Q: What does PBEsol give for a vacancy on O's site in ZnInGaO4 (space group R3m) (ordered model, (1 Ga + 3 Zn)-coordinated O site, charge +2) (remark: its small supercell probably lowers the symmetry; a lower structure may have been missed; this charge state may not be the stable one)?
A: The distance from the vacant site to Ga (the nearest Ga) is 2.26 Å, the distance from the vacant site to Zn (the 2 nearest Zn) is 2.34 Å, the distance from the vacant site to Zn (the 3rd nearest Zn) is 2.39 Å and the distance from the vacant site to O (the 3 nearest O) is 2.49 Å.

Q: What does PBEsol give for the oxygen monovacancy (V_O) in beta-gallium oxide (fourfold O site, neutral) (remark: a lower structure may have been missed; this charge state may not be the stable one)?
A: The distance from the vacant site to Ga (the nearest Ga) is 1.55 Å, the distance from the vacant site to Ga (the 2nd nearest Ga) is 2.00 Å and the distance from the vacant site to Ga (the 3rd to 4th nearest Ga) is 2.16 Å.